DFT results

crystal & symmetry & method & E_form [eV per atom] \\
\hline
AgCsF6Fe & C2/c & r²SCAN & -2.3 \\
Cl8FeOs & P2 & r²SCAN+U+rVV10 & -0.7 \\
Ni2OsTa4W & P4mm & GGA-PBE & -0.3 \\
Cs2F6FeIn & Fm-3m & r²SCAN & -2.7 \\
MoN3V2 & R-3m & GGA-PBE & -0.9 \\
LiMgRu4Si2 & P4/mmm & r²SCAN & -0.3 \\
Be2Co3Si & P-3m1 & r²SCAN & -0.4 \\
ThPt2Cu & P63/mmc & r²SCAN & -0.9 \\
B2FeRh4Sc2Si & P4/mbm & r²SCAN & -0.9 \\
AuBiBr2O & Cmme & r²SCAN+rVV10 & -0.8 \\
NaLiS & P213 & r²SCANh & -1.4 \\
Ac6CoGaIn & Immm & r²SCAN & -0.3 \\
As2MgRh4Sb & P4/mmm & GGA-PBE & -0.4 \\
Br3Li & C2/m & r²SCAN+rVV10 & -0.8 \\
Cs2PaF7 & C2/c & r²SCAN & -3.8 \\
Al4BiSe5 & P1 & r²SCAN+rVV10 & -0.8 \\